Li2MgIn in Fm-3m, (110) surface, 9.4 Å film
functional: HSE06
work function: 3.64 eV

As1 Nb2 Ta1 in I-4, tetragonal, (1 0 0)-oriented surface, 10.3 Å thick film
functional: PBEsol
work function: 3.94 eV

C1 Se2 Ta1 V1 in P3m1, trigonal, free-standing 2D crystal, 1L nanosheet
functional: r2SCAN+rVV10
remark: doubtful
work function: 4.93 eV

Pd3Ag in Pm-3m, (111) surface, 11.3 Å film
functional: PBEsol
work function: 5.22 eV

Pd8AgTe2 in C2/m, (110) surface, 7.8 Å film
functional: PBEsol
work function: 4.64 eV

BaLa2Zn3 in P4/mmm, (101) surface, 14.3 Å film
functional: r2SCAN
work function: 2.73 eV

C1 S2 V2 in P-3m1, trigonal, free-standing 2D crystal, 3 ML
functional: r2SCAN+D3(BJ)
work function: 5.63 eV

Ag1 Au1 In1 Y1, (110) surface slab, film thickness ~10 Å
functional: vdW-DF-C09
work function: 3.68 eV

B1 Mo1 Ta1 in Cmcm, orthorhombic, (0 0 1)-oriented surface, 6.3 Å thick film
functional: r2SCAN+rVV10+SOC
work function: 3.95 eV

Mg1 Rh2 W1 in P4/mmm, tetragonal, (1 1 0)-oriented surface, 4.0 Å thick film
functional: HSE06
work function: 4.49 eV

Nb1 Sb1 Ti1 in I4mm, tetragonal, (1 0 0)-oriented surface, 5.3 Å thick film
functional: PBEsol
work function: 3.74 eV

Pd6Sn2Si, (10-10) film, about 12 Å thick (on the ordered crystal's own axes), with Ag for the outermost Pd
functional: r2SCAN
work function: 4.41 eV

Ag2 Ga1 Sr2 in C2/c, monoclinic, (1 0 0)-oriented surface, 15.0 Å thick film
functional: HISS
work function: 2.35 eV

Pt8 V1 in I4/mmm, tetragonal, (1 1 0)-oriented surface, 5.9 Å thick film
functional: PBEsol
work function: 5.58 eV

In3 S2 Se2 in C2/m, monoclinic, (0 1 0)-oriented surface, 3.9 Å thick film
functional: r2SCAN+D3(BJ)-ATM
work function: 5.55 eV

Fe3 Sn1, (10-10) surface slab, thickness ~9 Å, Pb replacing the outermost Sn atoms
functional: HSE06
remark: doubtful
work function: 4.26 eV